Computed values

crystal  space group  case  method  remark  result  experiment
copper(II) hexafluorotitanate  No. 87  -  PBEsol  without LO-TO splitting  ω_max(Γ) 647 1/cm  -
Co₃CuIn₂  No. 156  at 4.5 GPa  BLYP  -  DOS within ~0.2 eV of E_F 1.109 states/eV per atom; spin polarization P close to the Fermi level -65.23 %; maximum local spin moment 1.480 μB  -
GdMn₂Si₂  No. 139  biaxially strained by +1.6% in the (001) plane, cell otherwise fixed  optPBE-vdW  -  magnetization M 2.11 Bohr magnetons per atom  unstrained GdMn2Si2 (ThCr2Si2 type, I4/mmm): saturation moment per atom 0.874 μB (powder, 4.2 K, at 20 kOe, Faraday method)
Sc₂ZnAl  No. 123  -  MACE-MPA-0 (machine-learned potential)  -  enthalpy of formation -0.42 eV/atom  -
Sr2BO3Br  P321  -  HSE06  -  enthalpy of formation -2.74 eV/atom  -
La2Te2S  R-3m  +3% biaxial strain in the (0001) plane  TASK  -  conduction-band effective mass 0.88 m0  -
LiMgLa₂Ir₂Si₄  No. 21  -  r2SCAN+rVV10  doubtful: it includes the strain energy of another functional's geometry  enthalpy of formation -0.77 eV/atom  -
Nb₂WO₈  No. 8  -  PET-OMat-S (machine-learned potential)  without LO-TO splitting  ω_max(Γ) 973 1/cm  -
Cu₂CdSnSeTe₃  No. 8  under uniaxial strain of -1% in the [100] direction  r²SCAN  -  V/N 28.7 Å^3/atom  -
LaHfSbO₆  No. 149  (112̄0) in-plane biaxial strain of +0.5%  HSE06  -  strong optical absorption onset E_onset at 10 μm⁻¹ 6.087 eV; optical reflectivity at a wavelength of 589 nm 9.091 %; refractive index at 589 nm 1.863; imaginary refractive index (589 nm) 0.000; refractive index at 193 nm 2.363; imaginary refractive index (193 nm) 0.280  -
Zr₃S₄Te₂  No. 156  -  HSE06+D3(BJ)  -  computed band gap E_g 0.00 eV  -
C₂Cl₄N₃P  No. 63  at 2 GPa  TASK  -  computed band gap E_g 4.30 eV  -
WV3P4  Pm  -  PBEsol+DMFT  -  computed band gap E_g 0.00 eV  -
MnGeI₄  No. 12  -  r2SCANh  -  magnetization M 0.83 Bohr magnetons per atom  -
La3Cu2Sn4  C2/m  +2% biaxial strain in the (100) plane  r²SCAN  -  DOS within ~0.2 eV of E_F 0.419 states/eV per atom; energy relative to the unstrained structure 9.833 meV/atom; average in-plane normal stress (+ tensile, − compressive) 2.825 GPa  -
PdRu  No. 164  -  PBEsol  -  computed band gap E_g 0.00 eV  -
Co₂Al₂Cu  No. 160  -  r²SCAN  -  magnetization M 0.58 Bohr magnetons per atom  -
Sc₆Al₂O  No. 225  -  r²SCAN  -  Hill-averaged Poisson ratio 0.249; longitudinal wave velocity of the polycrystalline aggregate 6.806 km/s; S-wave velocity of the polycrystalline material 3.935 km/s; Θ_D (elastic) 485.7 K  -
In₃GaP₃Sb  No. 8  under uniaxial strain of +1.5% in the [010] direction  PBEsol  -  energy relative to the unstrained structure 1.409 meV/atom; uniaxial stress (+ tensile, − compressive) 1.176 GPa  -
MnAuIn  No. 107  -  PBEsol+DMFT  -  largest local d moment surviving at long times in the paramagnet 3.562 μB; max. instantaneous d moment 3.692 μB  -
AgLiMnAsTe₄  No. 82  -  r²SCAN  -  a 6.429 Å; lattice parameter c 12.13 Å; mass per unit volume 5.004 g/cm3; mean nearest-neighbor separation 2.708 Å  -
AgYPo2  P4/mmm  -  r²SCAN  -  V/N 31.0 Å^3/atom  -
Ba₂Pt₂Pd₂P₃  No. 119  -  PET-MAD-S 1.6 (machine-learned potential)  -  elastic stiffness c44 42.16 GPa; Hill-averaged Poisson ratio 0.318; longitudinal wave velocity of the polycrystalline aggregate 4.259 km/s; S-wave velocity of the polycrystalline material 2.199 km/s; Θ_D (elastic) 268.5 K  -
Sr₃Zn₆Al₃SiGe₂  No. 5  -  r²SCAN  -  DOS within ~0.4 eV of E_F 0.223 states/eV per atom  -